{"compound": "cuprous oxide", "space_group": "C2/m, #12", "system": "element: Cu", "method": "harmonic phonons in HSE06 (as a correction to r2SCAN's)", "HSE06 rms displacement of Cu along one axis at 0 K [Å]": 0.0507, "HSE06 rms displacement of Cu along one axis at 298 K [Å]": 0.127}